First-principles data

crystal & space group & case & theory & remark & result \\
\hline
gas-phase reaction SnF3(OH) → SnF3 + OH & - & - & ωB97M-V//PBE0-D3(BJ) & not checked against measurements & bond dissociation enthalpy at 298 K 354.8 kJ/mol; Gibbs energy of reaction at 298 K and 1 bar 313 kJ/mol; Gibbs energy of reaction at 500 K and 1 bar 284 kJ/mol; Gibbs energy of reaction at 700 K and 1 bar 255 kJ/mol \\
Hf–N bond breaking by HF(aq) aided by H₃O⁺(aq) at an oxidized hafnium nitride surface (cluster model: Hf(OH)₃-NHHf(OH)₃) & - & 3 further explicit waters, etchant at 1 mol/L, its parts already together, a path on which the metal first binds the new group & LC-ωPBE-D3(BJ)/SMD//B3LYP-D4 & this method missed its lab check; no saddle was found, so a constrained structure stands in for it; includes the metal's uptake of water; the metal may hold too few waters; forms with a further bridge, which can be much lower, were left out & Gibbs energy of the second transition state relative to the separated reactants (Hf-N breaks, 25 °C) -179.3 kJ/mol \\
TaB2 & P6/mmm & Al on B's site & RPBE on r²SCAN geometries & not checked against measurements & solution energy (against bulk Al and bulk B) 3.94 eV \\
an isolated pair of neutral Br and Xe atoms & - & lowest electronic state found, relative to the separate atoms & scalar-relativistic ωB97M-V & not checked against measurements & interaction energy (0.3 Å apart) 11009.2 eV; interaction energy (0.35 Å apart) 7517.3 eV; interaction energy (0.4 Å apart) 5208.1 eV; interaction energy (0.45 Å apart) 3686.9 eV; interaction energy (0.5 Å apart) 2704.8 eV; interaction energy (0.6 Å apart) 1566.3 eV \\
O-covered TiN(111) (1 ML O in the sites the next N layer would occupy), 1/3 of the O carrying H & - & reaction OH* + H2 → H* + H2O, 0.93 nm² cell & r²SCAN+rVV10 & - & zero-point correction to the transition-state energy (relative to the separated reactants) 0.14 eV \\
hydrogen interstitial (H_i) in a-In-Ga-Zn-O with In:Ga:Zn = 2:3:1 & - & charge -1, with H bonded to Zn at 1.74 Å, Zn at 1.96 Å, In at 2.44 Å, and 2.65 Å from the nearest O & r²SCAN & a learned potential made the glass; this method's wavenumbers just missed their lab check & highest harmonic wavenumber of H 1202 cm-1; Bader charge of H -0.50 e \\
α-cristobalite SiO₂(101) with 4.9 single Si-OH groups per nm² & - & reaction O-Hf(C5H5)(NMe2)2* → O-HfH(C5H5)(NMe2)* + MeN=CH2 (β-hydride elimination; following O-H* + HfCp(NMe2)3 → O-Hf(C5H5)(NMe2)2* + HNMe2; the grafted Hf is bonded to one O of the surface), 1.63 nm² cell & rev-vdW-DF2//r²SCAN+rVV10 & not checked against measurements; a lower path may exist & activation barrier 1.99 eV; reverse barrier (from the adsorbed products) 0.43 eV; overall barrier (largest rise from any state to a later one, desorption included) 2.25 eV \\
underdense amorphous InGaZnO₄ of density 5.53 g/cm³ & - & O atom (bonded to 1 In, 1 Ga and 1 Zn; 3.59 Å from the defect) at interstitial H (charge -1; as a hydroxyl; nearest metals Ga at 2.4 Å, Zn at 2.5 Å, In at 3.1 Å, Ga at 3.4 Å and Zn at 3.6 Å) & r²SCAN & not checked against measurements; a learned potential made the glass; metals trap two of the electrons, and in HSE06 such forms are almost never as stable as charge +1; includes a lasting rearrangement of the glass; without the cell's charged background, about 0.2 eV higher per unit of positive charge; with the core hole its sign may differ & initial-state O 1s binding-energy shift (relative to its element's mean in the defect-free film) -0.21 eV; initial-state O 1s binding-energy shift (relative to the same atom without the defect) 0.21 eV \\
gaseous SiMe2(nPr)⁻ & - & singlet, anion of: dimethyl(propyl)silicon & ωB97X-D3(BJ) & - & Hirshfeld charge on the Si atom -0.16 e; Hirshfeld charge on each methyl ligand -0.27 e; Hirshfeld charge on the propyl ligand -0.30 e \\
surface step IrCl₃* + Si* → IrCl₂* + SiCl* on the (111) face of iridium & - & - & r²SCAN+rVV10//rev-vdW-DF2 & this method puts whole depositions too far uphill; a bond is so stretched that an adsorbate may be little more than its pieces & reaction energy (each species adsorbed separately) -0.86 eV \\
Ru(10-15)-adsorbed BHN(C(CH₃)(NCH₃))(CH₃) & - & - & optB88-vdW//rev-vdW-DF2 & the same calculation in rev-vdW-DF2 missed its lab check; a bond is so stretched that an adsorbate may be little more than its pieces & formation energy (against BH3(g), NH3(g), CH4(g) and H2(g)) -0.02 eV \\
GaN & P6₃mc & wurtzite structure, under a constant hydrostatic pressure of 4 GPa, in shear on (0001) along [1-100], other stresses relaxed, stress and strain counted from the hydrostatic state & r²SCAN & - & strain enthalpy (at 1.4% shear strain) 0.7 meV/atom; strain enthalpy (at 3.5% shear strain) 4.1 meV/atom; strain enthalpy (at 7% shear strain) 16.4 meV/atom; strain enthalpy (at 10.5% shear strain) 36.7 meV/atom; strain enthalpy (at 14% shear strain) 64.4 meV/atom; strain enthalpy (at 17.5% shear strain) 98.8 meV/atom \\
bare Mo(110) & - & reaction SiH3(NiPr2) → SiH2(NiPr2)* + H* (SiH3(NiPr2) = (diisopropylamino)silane) at a full inhibitor layer of butanethiol (bound by BuSH → C4H9S* + ½ H2; 5.9 per nm²), less one molecule per cell,, 1.54 nm² cell, gas at 10 Pa & transition-state theory on rev-vdW-DF2//r²SCAN+rVV10 & not checked against measurements; from a constrained structure, not a true saddle; other bonds change too; the top may be a constrained point on the way into the layer; with estimated vibrations & log10 of the net rate per site in s⁻¹, ignoring competing reactions (150 °C) -14.2; log10 of the net rate per site in s⁻¹, ignoring competing reactions (250 °C) -11.8; log10 of the net rate per site in s⁻¹, ignoring competing reactions (350 °C) -10.1 \\
diamond cubic Si & Fd-3m & Ge on Si's site next to a vacancy of Si, net spin 0 μB at charge +2 and 1 μB at charge +1 & r²SCAN & one charge would lose its carrier to a band; such values missed their lab check & relaxation energy (charge +2, from the geometry of charge +1) 0.07 eV; Huang Rhys factor (charge +2, from the geometry of charge +1) 5.6; effective phonon energy (charge +2, along the +2/+1 configuration coordinate) 13 meV; relaxation energy (charge +1, from the geometry of charge +2) 0.06 eV; Huang Rhys factor (charge +1, from the geometry of charge +2) 4.3; effective phonon energy (charge +1, along the +2/+1 configuration coordinate) 13 meV \\
fragmentation of an isolated Nb(SH)₃ molecule into Nb(SH)₂⁻ and SH upon electron attachment & - & - & CCSD(T)//ωB97X-D3(BJ) & not checked against measurements; a ground state's spin is unsure; the neutral has a lower form & thermochemical threshold energy at 0 K 2.10 eV \\
gaseous Ti(vinyl)Cl3⁻ & - & doublet, anion of: trichloro(vinyl)titanium & ωB97X-D3(BJ) & - & largest Cl-Ti-Cl angle 116 degrees \\
gas-phase dissociation Al(allyl)Me2 → AlMe2 + allyl & - & - & ωB97M-V//ωB97X-D3(BJ) & not checked against measurements & bond dissociation energy at 0 K 3.03 eV \\
antipolar orthorhombic (Pbca) ZrO2 with Y on 12.5% of the cation sites and compensating vacancies on 3.12% of the O sites, with the dopants clustered on neighbouring sites & - & stress-free, Zr28Y4O62 cell & r²SCAN & - & shortest edge of the pseudocubic cell 5.096 Å; middle edge of the pseudocubic cell 5.165 Å; longest edge of the pseudocubic cell 5.269 Å \\
AlN & P6₃mc & lattice Al atom given an initial recoil energy, wurtzite structure, bonded to 4 N, 192-atom cell at 0 K, kicked along [-0.7 1 -0.3 0.12], 50° from pointing at a bonded neighbour, on a line that passes 0.8 Å from the Al atom 3.0 Å ahead, one trajectory after a recoil of 39.1 eV & r²SCAN molecular dynamics & - & number of vacant Al sites left 1; number of vacant N sites left 0.00; number of atoms left out of place (interstitial, shifted or on another element's site) 2; number of atoms that took a like atom's site 1; final distance of the struck atom from its site 4.2 Å \\
gaseous GaMe(nPr) & - & name: methyl(propyl)gallium & ωB97M-V without VV10//ωB97X-D3(BJ) & - & dipole moment 0.70 D \\
a-InZnO (In:Zn = 2:1) & - & Zn atom (bonded to 5 O; 3.26 Å from the defect) at an O vacancy holding two H (charge +2; as one H on metal and a hydroxyl; the missing O was bonded to 2 In and 2 Zn; nearest metals In at 2.0 Å, Zn at 2.1 Å, In at 2.7 Å, Zn at 3.3 Å and Zn at 3.4 Å) & r²SCAN & such values missed their lab check; a learned potential made the glass & quadrupole coupling C_Q of ⁶⁷Zn -20.0 MHz; field-gradient asymmetry η 0.75 \\
C & Fd-3m & Li on C's site, with the pure elements as reservoirs & HSE06 & not checked against measurements & formation energy with Fermi level at valence band top (charge -3) 18.66 eV \\
free pair of neutral gallium and lutetium atoms & - & lowest electronic state found, the interaction energy over the bare nuclei's repulsion & scalar-relativistic r²SCAN & not checked against measurements & screening function (0.35 Å apart) 0.0857; screening function (0.4 Å apart) 0.0659; screening function (0.45 Å apart) 0.0517; screening function (0.5 Å apart) 0.0412; screening function (0.6 Å apart) 0.0265; screening function (0.7 Å apart) 0.0169 \\
sinoite (Si₂ON₂) & - & ruthenium in an interstitial position (Ruᵢ) & G0W0@r²SCAN + r²SCAN relaxation energies & a lower state may be missing; less sure for a partly filled d or f shell; the host's gap may be too narrow; not converged with the cell's size; not checked against measurements & transition level above valence band (+1/0) 4.02 eV; transition level above valence band (0/-1) 4.53 eV; transition level above valence band (-1/-2) 4.92 eV \\